Computed values

DFT-PBE run on ordered Sn0.125Si0.375Ge0.5 (P-4m2), under uniaxial strain of +0.8% in the [001] direction (remark: doubtful: the gap is so narrow that the bands may be inverted) finished: reciprocal of the direction-averaged inverse hole effective mass = 0.065 m_0
PBE+D3(BJ) run on ordered InSe0.5S0.5 (Pm) finished: reciprocal of the direction-averaged inverse hole effective mass = 0.167 m_0
DFT (r2SCAN) run on SrPbTi2O6 (P4/mmm) (remark: doubtful) finished: reciprocal of the direction-averaged inverse hole effective mass = 1.409 m_0
DFT-PBEsol run on BBaGaH2O3 (P63/m) finished: reciprocal of the direction-averaged inverse hole effective mass = 1.814 m_0
DFT-PBE run on BiCr2LaO6 (R3), pressurized to 5 GPa finished: reciprocal of the direction-averaged inverse hole effective mass = 3.589 m_0, maximum local spin moment = 2.233 μ_B
DFT-PBEsol run on Na2NbO6Ta (P4/mmm), under uniaxial strain of -4.5% in the [100] direction (remark: doubtful) finished: reciprocal of the direction-averaged inverse hole effective mass = 1.579 m_0
DFT-PBEsol run on Ge6SeTe5 (Cm), (001) in-plane biaxial strain of +1% (remark: doubtful) finished: reciprocal of the direction-averaged inverse hole effective mass = 0.153 m_0
GFN1-xTB (tight binding) run on PbSi3C4 (Cm), on the lattice of SnSi3C4 (remark: doubtful) finished: reciprocal of the direction-averaged inverse hole effective mass = 2.436 m_0